DFT results

r²SCAN run on UIrGe2 [Immm] finished: magnetization M = 0.00 Bohr magnetons per atom
r²SCAN run on orthorhombic CoPt2Zn [No. 65] finished: magnetization M = 0.00 Bohr magnetons per atom
r2SCAN+U+rVV10 run on monoclinic PbFe(TeO3)2 [No. 15] finished: magnetization M = 0.40 Bohr magnetons per atom
r2SCAN+rVV10 run on rhombohedral Y8AuAs3Te4 [No. 166] finished: magnetization M = 0.05 Bohr magnetons per atom
r²SCAN run on triclinic KCuP3O9 [No. 1] finished: magnetization M = 0.07 Bohr magnetons per atom
r2SCAN+rVV10 run on Mg(BF4)3 [P63/m] finished: magnetization M = 0.06 Bohr magnetons per atom
r2SCAN+rVV10 run on MnAu3Te4 [P-43m] finished: magnetization M = 0.00 Bohr magnetons per atom
r²SCAN run on Y2TaNbGe2 [P-4m2] finished: magnetization M = 0.23 Bohr magnetons per atom